crystal & system & method & mean length of its Ga-N bonds to the surface (before the kick) [Å] & Bader charge of the kicked Ga (before the kick) [e] & mean Bader charge of the N bonded to it (before the kick) [e] \\
\hline
bare GaN(10-10) & recoil ejection of Ga from the surface, kick 25° from the outward normal at a random open azimuth to the Ga atom, which has 3 Ga-N bonds to the surface and lies 0.26 Å below the highest atom, 0.99 nm² cell at 0 K & r2SCAN & 1.87 & 1.49 & -1.55 \\